DFT results

rhombohedral La2AsBi(10-10) surface (space group #166), 7.7 Å film | r2SCAN | ⟨d_NN⟩: 2.986 Å | film thickness (nucleus to nucleus): 7.523 Å | shortest interatomic distance: 2.811 Å